According to r2SCAN+rVV10, a C atom (bonded to O and Co) of intact adsorbed CoCp(CO)2 on clean (10-10)-oriented AlN surface (surface coverage 1.08 nm⁻²) has a bond length C-O of 1.19 Å, a bond length C-Co of 1.66 Å and a height above the adsorbate-free surface's top heavy atom of 2.0 Å.
According to r2SCAN+rVV10, a C atom (bonded to O, and to Hf of the surface) of intact adsorbed CO on amorphous HfO2 with 6.7 F per nm² (coverage 0.84 per nm²) (remark: one small patch, and a learned potential made the glass; the surface is metastable, as it has a lower form) has a bond length C-O of 1.12 Å, a bond length C-Hf (to the surface) of 2.54 Å and a height above the adsorbate-free surface's top heavy atom of -0.2 Å.
According to r2SCAN+rVV10, a C atom (in CO; bonded to O, and to Al of the surface) of the adsorbed product of the step Ni(CO)4 → Ni(CO)3* + CO* on clean Al(111) surface (surface coverage 0.91 nm⁻²) (remark: the product may have lower forms) has a bond length C-O of 1.15 Å, a bond length C-Al (to the surface) of 2.01 Å and a height above the adsorbate-free surface's top heavy atom of 2.0 Å.
At the HSE06 at r2SCAN's lattice level, the C-La pair (CO–LaZr) in HZO (HfZrO4) in Pc (C1-symmetry defect of charge -1 at a 4-fold coordinated oxygen site, polar orthorhombic structure with alternating (001) layers of hafnium and zirconium) shows a bond length C-O (at the defect) of 1.544 Å.